At the DFT-PBEsol level, rubidium aluminate (RbAlO2) (space group I-42d, No. 122) shows a hole effective mass mh* harmonically averaged over directions of 1.801 m₀, a Voigt–Reuss–Hill shear modulus of 30.29 GPa, a polycrystalline Young's modulus (Hill) of 79.80 GPa, a c11 of 153.2 GPa and a c12 of 22.76 GPa. According to DFT-PBEsol, a (10-10) slab of Pd2Y3Zn (space group P-3m1, No. 164) (film 12.8 angstroms in thickness) has a density of states within about 0.2 eV of the Fermi energy of 0.656 states/eV per atom. At the DFT-PBEsol level, a (100) slab of Ag3MnS4 (space group I-42m, No. 121) (film 5.6 angstroms in thickness) shows a net spin moment of 0.25 μ_B/atom. At the DFT (LDA) level, a sheet of 3R-WS2 (space group R3m) (1 layer) shows an electron affinity χ of 4.10 eV. According to hybrid DFT (HSE06), a (010) slab of AgBi2FO3 (space group P21/m, No. 11) (film 5.3 angstroms in thickness) has an average nearest-neighbor distance ⟨dNN⟩ of 2.107 Å, a distance between the top and bottom atomic planes of the slab of 4.983 Å and a shortest interatomic distance of 2.003 Å. At the LAK level, a (11-20) slab of H6Mg2Sr (space group P-31m, No. 162) (film 10.2 angstroms in thickness) (remark: doubtful: the cells may differ in a second way, such as a distortion that only some of them made, so their differences needn't come from the stated change) shows a computed energy gap of 3.53 eV. At the DFT (r2SCAN) level, a (11-20) slab of LaMnO6Sb (space group P312, No. 149) (film 5.1 angstroms in thickness) shows a specific surface energy of 1.23 J/m2. According to DFT (r2SCAN), Ag3CuS4Se2Sn2 (space group P1, No. 1) has a computed energy gap of 0.23 eV.